reaction RhCp(CO)2* → Rh(CO)2* + (Cp)* on Rh(111) precovered with 1.3 (Cp) per nm², 1.57 nm² cell by rev-vdW-DF2 (remark: DFT didn't follow the whole path) => Rh-C bond length in the transition state (breaking bond) 2.20 Å, ν_imag of the transition state (magnitude, slab frozen) 66 1/cm, net Bader charge on the adsorbate in the activated complex -0.39 e, change in forward activation energy on including zero-point energy -0.06 eV